DFT results

Formula  Case  Functional  Remark  Normal component of the electric field within the film (negative if directed against the polarisation) [MV/cm]
short-circuited TiN(111)/Pca2_1-HfO₂(001)/TiN(111) heterostructure with each electrode terminated by its Ti plane  8 cation planes thick, rock-salt TiN strained to fit the film, abrupt single-domain model, polarization counted from cubic fluorite, with 1/2 O removed and 1/2 F added for each outermost cation at its top interface, polarized toward the top interface  r2SCAN+rVV10  not checked against measurements  -0.7
short-circuited Au(001)/KNbO₃(001)/Au(001) capacitor with a tetragonal P4mm film  16 cation planes thick, ending in NbO2 below and KO above, fcc Au strained to fit the film, abrupt single-domain model, polarized toward the top interface  RPBE on r2SCAN+rVV10 geometries  not checked against measurements; sensitive to the k-mesh; a band edge is near the Fermi level in r2SCAN+rVV10, so carriers may spill into the film  3.6
(111)-oriented polar orthorhombic ZrO₂ (space group Pca2_1) between short-circuited (0001)-oriented ruthenium electrodes  6 cation planes thick, hcp Ru strained to fit the film, abrupt single-domain model, polarization counted from cubic fluorite, with 1/2 H added for each outermost cation at its top interface, polarized toward the top interface  r2SCAN+rVV10  not checked against measurements  0.7
a shorted capacitor of polar (Pca21) Hf0.5Zr0.5O2 (111) between Ru(0001) electrodes  6 cation planes thick, ordered alloy, hcp Ru strained to fit the film, abrupt single-domain model, polarization counted from cubic fluorite, with Mo in place of the metal of the electrode's first plane at its top interface, polarized away from the top interface  RPBE on r2SCAN+rVV10 geometries  not checked against measurements  5.5
wurtzite-phase Al₀.₆₇Sc₀.₃₃N (0001) layer between two grounded Ti-terminated TiN (111) contacts  8 cation planes thick, ordered alloy with zigzag chains of the rarer cation, rock-salt TiN strained to fit the film, single domain, with In in place of all the outermost cations at its top interface, polarized away from the top interface  r2SCAN+rVV10  not checked against measurements; the electrode is strained by up to 5.6%; an interface reacted  -1.6
a shorted capacitor of tetragonal (P4mm) PbZr0.5Ti0.5O3 (001) between Ir(001) electrodes  16 cation planes thick, ending in (Zr,Ti)O2 below and PbO above, ordered alloy, fcc Ir strained to fit the film, abrupt single-domain model, polarized away from the top interface  PBEsol on r2SCAN+rVV10 geometries  not checked against measurements; a band edge is near the Fermi level in r2SCAN+rVV10, so carriers may spill into the film  -3.7
short-circuited TiN(111)/Pca2_1-Hf₀.₅Zr₀.₅O₂(001)/TiN(111) heterostructure with each electrode terminated by its Ti plane  8 cation planes thick, ordered alloy, rock-salt TiN strained to fit the film, single domain, polarization counted from cubic fluorite, with Si in place of all the outermost cations at its top interface, polarized away from the top interface  r2SCAN+rVV10  not checked against measurements; an interface reacted; the film became distorted at an interface  -6.9
shorted MIM structure with HfN(001) plates and a (001)-oriented Pca2_1 Hf₀.₅Zr₀.₅O₂ insulator  8 cation planes thick, ordered alloy, rock-salt HfN strained to fit the film, abrupt single-domain model, polarization counted from cubic fluorite  r2SCAN+rVV10  not checked against measurements; the film became distorted at an interface  -5.5
short-circuited Ag(001)/PbTiO₃(001)/Ag(001) capacitor with a tetragonal P4mm film  16 cation planes thick, ending in TiO2 below and PbO above, fcc Ag strained to fit the film, abrupt single-domain model, polarized toward the top interface, reached by spontaneous reversal from the opposite polarity  r2SCAN+rVV10  not checked against measurements; the electrode is strained by up to 5.0%; sensitive to the k-mesh; a band edge is near the Fermi level in r2SCAN+rVV10, so carriers may spill into the film  -2.9
a shorted capacitor of polar (Pca21) ZrO2 (001) between Ag(111) electrodes  8 cation planes thick, fcc Ag strained to fit the film, abrupt single-domain model, polarization counted from cubic fluorite  r2SCAN+rVV10  not checked against measurements; the electrode is strained by up to 5.3%  0.1
short-circuited CoSi₂(001)/Hf₀.₅Zr₀.₅O₂(001)/CoSi₂(001) capacitor with a ferroelectric Pca2_1 film and Si-terminated electrodes  8 cation planes thick, ordered alloy, fluorite-type CoSi2 strained to fit the film, abrupt single-domain model, polarization counted from cubic fluorite, with 1 O added for each outermost cation at its top interface, polarized toward the top interface  r2SCAN+rVV10  not checked against measurements; the electrode is strained by up to 5.1%; an electrode reconstructed  -1.7
short-circuited Pt(001)/BaTiO₃(001)/Pt(001) capacitor with a tetragonal P4mm film  17 cation planes thick, ending in TiO2, fcc Pt strained to fit the film, abrupt single-domain model, with Sn in place of all the outermost cations at its top interface, polarized toward the top interface, reached by spontaneous reversal from the opposite polarity  TASK on r2SCAN+rVV10 geometries  not checked against measurements  3.7
short-circuited W(110)/wurtzite ZnO(0001)/W(110) capacitor  8 cation planes thick, bcc W strained to fit the film, single domain  PBEsol on r2SCAN+rVV10 geometries  not checked against measurements; an interface reacted; sensitive to the k-mesh; a band edge is near the Fermi level in r2SCAN+rVV10, so carriers may spill into the film  0.9
(001)-oriented polar orthorhombic ZrO₂ (space group Pca2_1) between short-circuited (110)-oriented tungsten electrodes  8 cation planes thick, bcc W strained to fit the film, abrupt single-domain model, polarization counted from cubic fluorite, with 1 O removed for each outermost cation at its top interface, polarized away from the top interface  RPBE on r2SCAN+rVV10 geometries  not checked against measurements  3.4
(001)-oriented polar orthorhombic Hf₀.₅Zr₀.₅O₂ (space group Pca2_1) between short-circuited (110)-oriented molybdenum electrodes  8 cation planes thick, ordered alloy, bcc Mo strained to fit the film, abrupt single-domain model, polarization counted from cubic fluorite, with 1/6 O removed for each outermost cation at its top interface, polarized away from the top interface  RPBE on r2SCAN+rVV10 geometries  not checked against measurements  -0.6
(001)-oriented polar orthorhombic HfO₂ (space group Pca2_1) between short-circuited (110)-oriented molybdenum electrodes  8 cation planes thick, bcc Mo strained to fit the film, abrupt single-domain model, polarization counted from cubic fluorite, with 1/2 N added for each outermost cation at its top interface, polarized toward the top interface  LDA on r2SCAN+rVV10 geometries  not checked against measurements  -0.1
a shorted capacitor of polar (Pca21) HfO2 (001) between N-ended VN(111) electrodes  8 cation planes thick, rock-salt VN strained to fit the film, abrupt single-domain model, polarization counted from cubic fluorite  r2SCAN+rVV10  not checked against measurements; an electrode reconstructed  11.9
short-circuited Mo(110)/wurtzite Al₀.₇₅Y₀.₂₅N(0001)/Mo(110) capacitor  8 cation planes thick, ordered alloy with zigzag chains of the rarer cation, bcc Mo strained to fit the film, single domain  RPBE on r2SCAN+rVV10 geometries  not checked against measurements; the electrode is strained by up to 5.1%; an interface reacted  3.9
short-circuited RuO₂(100)/Pca2_1-Hf₀.₅Zr₀.₅O₂(001)/RuO₂(100) heterostructure with each electrode terminated by its O plane  8 cation planes thick, ordered alloy, rutile RuO2 strained to fit the film, abrupt single-domain model, polarization counted from cubic fluorite, with 1/2 N added for each outermost cation at its top interface, polarized toward the top interface  TASK on r2SCAN+rVV10 geometries  not checked against measurements; sensitive to spin  -2.2
(001)-oriented polar orthorhombic Hf₀.₅Zr₀.₅O₂ film (space group Pca2_1) between two short-circuited RuAl(110) electrodes  8 cation planes thick, ordered alloy, CsCl-type RuAl strained to fit the film, abrupt single-domain model, polarization counted from cubic fluorite, with 1/2 O removed for each outermost cation at its top interface, polarized toward the top interface  TASK on r2SCAN+rVV10 geometries  not checked against measurements  -0.2
short-circuited V(001)/KNbO₃(001)/V(001) capacitor with a tetragonal P4mm film  17 cation planes thick, ending in KO, bcc V strained to fit the film, started as one domain, polarity named as it started  r2SCAN+rVV10  not checked against measurements; the electrode is strained by up to 5.8%; the film split into two opposed domains, so its polarization and field are only means; sensitive to the k-mesh; carriers spilled into the film in r2SCAN+rVV10, so barriers and fields reflect a pinned band edge, not the interface; rough, as the potential in the film isn't linear  0.0
FE PbZr₀.₅Ti₀.₅O₃ (tetragonal, P4mm, (001) orientation) between the Rh-terminated faces of two RhAl(001) electrodes shorted together  16 cation planes thick, ending in (Zr,Ti)O2 below and PbO above, ordered alloy, CsCl-type RhAl strained to fit the film, abrupt single-domain model, polarized toward the top interface  LDA on r2SCAN+rVV10 geometries  not checked against measurements; the electrode is strained by up to 5.2%  -1.4
short-circuited Pt(001)/PbTiO₃(001)/Pt(001) capacitor with a tetragonal P4mm film  17 cation planes thick, ending in TiO2, fcc Pt strained to fit the film, abrupt single-domain model, with Al in place of all the outermost cations at its top interface, polarized toward the top interface, reached by spontaneous reversal from the opposite polarity  PBEsol on r2SCAN+rVV10 geometries  not checked against measurements; carriers spilled into the film in r2SCAN+rVV10, so barriers and fields reflect a pinned band edge, not the interface  -2.0
polar orthorhombic Hf₀.₅Zr₀.₅O₂(111) thin film (space group Pca2_1) with iridium (111) top and bottom electrodes shorted together  6 cation planes thick, ordered alloy, fcc Ir strained to fit the film, abrupt single-domain model, polarization counted from cubic fluorite, with 1/2 N added for each outermost cation at its top interface, polarized toward the top interface  TASK on r2SCAN+rVV10 geometries  not checked against measurements  1.1
(001)-oriented polar orthorhombic Hf₀.₅Zr₀.₅O₂ (space group Pca2_1) between short-circuited (111)-oriented nickel electrodes  8 cation planes thick, ordered alloy, fcc Ni strained to fit the film, abrupt single-domain model, polarization counted from cubic fluorite  LDA on r2SCAN+rVV10 geometries  not checked against measurements  3.8
short-circuited W(110)/wurtzite Al₀.₆₇Sc₀.₃₃N(0001)/W(110) capacitor  8 cation planes thick, ordered alloy with zigzag chains of the rarer cation, bcc W strained to fit the film, abrupt single-domain model, with 1/3 N removed for each outermost cation at its top interface, polarized toward the top interface  r2SCAN+rVV10  not checked against measurements  0.9
short-circuited Rh(001)/PbZr₀.₅Ti₀.₅O₃(001)/Rh(001) capacitor with a tetragonal P4mm film  16 cation planes thick, ending in (Zr,Ti)O2 below and PbO above, ordered alloy, fcc Rh strained to fit the film, single domain, polarized toward the top interface  PBEsol on r2SCAN+rVV10 geometries  not checked against measurements; the electrode is strained by up to 6.0%  -0.7
wurtzite-phase ZnO (0001) layer between two grounded Zr-terminated ZrN (111) contacts  8 cation planes thick, rock-salt ZrN strained to fit the film, single domain  RPBE on r2SCAN+rVV10 geometries  not checked against measurements; an interface reacted; sensitive to the k-mesh; a band edge is near the Fermi level in r2SCAN+rVV10, so carriers may spill into the film  -0.2
polar orthorhombic Hf₀.₅Zr₀.₅O₂(111) thin film (space group Pca2_1) with rhodium (111) top and bottom electrodes shorted together  10 cation planes thick, ordered alloy, fcc Rh strained to fit the film, abrupt single-domain model, polarization counted from cubic fluorite  TASK on r2SCAN+rVV10 geometries  not checked against measurements  0.4
a shorted capacitor of wurtzite AlN (0001) between Ru(0001) electrodes  8 cation planes thick, hcp Ru strained to fit the film, abrupt single-domain model, with 2/3 N added for each outermost cation at its top interface, polarized away from the top interface  PBEsol on r2SCAN+rVV10 geometries  not checked against measurements  7.3
a shorted capacitor of polar (Pca21) Hf0.5Zr0.5O2 (001) between N-ended WN(0001) electrodes  8 cation planes thick, ordered alloy, NiAs-type WN strained to fit the film, abrupt single-domain model, polarization counted from cubic fluorite  r2SCAN+rVV10  not checked against measurements; the electrode is strained by up to 7.2%; the relaxation didn't fully converge; an electrode reconstructed  11.2
a shorted capacitor of wurtzite Al0.67Sc0.33N (0001) between Mo(110) electrodes  8 cation planes thick, ordered alloy with zigzag chains of the rarer cation, bcc Mo strained to fit the film, single domain, with Si in place of all the outermost cations at its top interface, polarized away from the top interface  r2SCAN+rVV10  not checked against measurements; an interface reacted  3.0